DFT results

clean AlN(101̄0) slab, surface Al atom (bonded to 3 N, and to S of the adsorbate; 0.1 Å above the adsorbate-free surface's top heavy atom) beside reacted H2S (split into SH (on Al) and H (on N)), surface concentration Γ = 1.08 nm⁻²; r2SCAN+rVV10 (remark: other products may be lower); distance from Al to its nearest bonded N neighbour 1.88 Å; longest Al-N bond distance 1.92 Å; surface–adsorbate Al–S bond length 2.24 Å